r²SCAN predicts that BaSnV$_2$O$_8$ (P$\bar{3}$) has an EFG V$_{zz}$ (V) of 0.48 ×10²¹ V/m², a quadrupole asymmetry parameter for vanadium of 0.00, a magnitude of the V quadrupole coupling constant of 0.602 MHz and a frequency of the uppermost V NQR line of 0.129 MHz.

r²SCAN gives orthorhombic scandium molybdate an EFG V$_{zz}$ (Sc) of 0.42 ×10²¹ V/m², a quadrupole asymmetry parameter for scandium of 0.28, a magnitude of the Sc quadrupole coupling constant of 2.25 MHz and a frequency of the uppermost Sc NQR line of 0.479 MHz.

r2SCAN+U gives Ca2FeIrO6 (C2/m) an EFG V$_{zz}$ (Ca) of -2.56 ×10²¹ V/m², a quadrupole asymmetry parameter for calcium of 0.43, a magnitude of the Ca quadrupole coupling constant of 2.53 MHz, a frequency of the uppermost Ca NQR line of 0.531 MHz, an EFG V$_{zz}$ (Fe) of -0.35 ×10²¹ V/m² and a quadrupole asymmetry parameter for iron of 0.96.

r2SCAN+rVV10 predicts that C4H3FN2O2 (P21/c) has an EFG V$_{zz}$ (F) of 28.7 ×10²¹ V/m² and a quadrupole asymmetry parameter for fluorine of 0.09.

r²SCAN gives SrZnGaAl$_2$ (Imm2) an EFG V$_{zz}$ (Sr) of 2.06 ×10²¹ V/m², a quadrupole asymmetry parameter for strontium of 0.06, a magnitude of the Sr quadrupole coupling constant of 15.2 MHz, a frequency of the uppermost Sr NQR line of 2.53 MHz, an EFG V$_{zz}$ (Zn) of -3.43 ×10²¹ V/m² and a quadrupole asymmetry parameter for zinc of 0.02.

r²SCAN gives Y$_8$FeIn$_3$ (P6$_3$mc) an EFG V$_{zz}$ (Fe) of 7.45 ×10²¹ V/m², a quadrupole asymmetry parameter for iron of 0.00, an EFG V$_{zz}$ (In) of 4.97 ×10²¹ V/m², a quadrupole asymmetry parameter for indium of 0.61, a magnitude of the In quadrupole coupling constant of 92.7 MHz and a frequency of the uppermost In NQR line of 15.0 MHz.

r²SCAN predicts that MgMnGe (P4/nmm) has an EFG V$_{zz}$ (Mg) of -1.01 ×10²¹ V/m², a quadrupole asymmetry parameter for magnesium of 0.00, a magnitude of the Mg quadrupole coupling constant of 4.84 MHz, a frequency of the uppermost Mg NQR line of 1.45 MHz, an EFG V$_{zz}$ (Mn) of 1.49 ×10²¹ V/m² and a quadrupole asymmetry parameter for manganese of 0.00.

r2SCAN+rVV10 gives CaSnP (P4/nmm) an EFG V$_{zz}$ (P) of 7.68 ×10²¹ V/m² and a quadrupole asymmetry parameter for phosphorus of 0.00.

r²SCAN gives Cr$_4$SbSe$_8$ (R$\bar{3}$m) an EFG V$_{zz}$ (Sb) of -6.65 ×10²¹ V/m², a quadrupole asymmetry parameter for antimony of 0.00, a magnitude of the Sb quadrupole coupling constant of 87.3 MHz and a frequency of the uppermost Sb NQR line of 26.2 MHz.

r²SCAN predicts that CaMg4Zn2 (P42/mnm) has an EFG V$_{zz}$ (Ca) of 0.55 ×10²¹ V/m², a quadrupole asymmetry parameter for calcium of 0.08, a magnitude of the Ca quadrupole coupling constant of 0.540 MHz, a frequency of the uppermost Ca NQR line of 0.116 MHz, an EFG V$_{zz}$ (Mg) of 0.75 ×10²¹ V/m² and a quadrupole asymmetry parameter for magnesium of 0.05.

r2SCAN+U gives Zn$_2$NiF$_6$ (C2/m) an EFG V$_{zz}$ (Zn) of -4.91 ×10²¹ V/m², a quadrupole asymmetry parameter for zinc of 0.94, a magnitude of the Zn quadrupole coupling constant of 14.5 MHz, a frequency of the uppermost Zn NQR line of 3.87 MHz, an EFG V$_{zz}$ (Ni) of -8.36 ×10²¹ V/m² and a quadrupole asymmetry parameter for nickel of 0.05.

r²SCAN gives La$_2$NiC$_4$ (Ibam) an EFG V$_{zz}$ (La) of -2.81 ×10²¹ V/m², a quadrupole asymmetry parameter for lanthanum of 0.74, a magnitude of the La quadrupole coupling constant of 14.0 MHz, a frequency of the uppermost La NQR line of 2.82 MHz, an EFG V$_{zz}$ (Ni) of -0.87 ×10²¹ V/m² and a quadrupole asymmetry parameter for nickel of 0.62.